First-principles data

| formula | symmetry | method | result |
|---|---|---|---|
| SrIrPdSn₂ | P4/nmm | r2SCAN | V/N 23 Å³/atom |
| LiHfCoSn | F-43m | r2SCAN | mean atoms-in-molecules (AIM) charge on Li 0.82 e; mean atoms-in-molecules (AIM) charge on Hf 1.26 e; mean atoms-in-molecules (AIM) charge on Co -1.30 e; mean atoms-in-molecules (AIM) charge on Sn -0.77 e |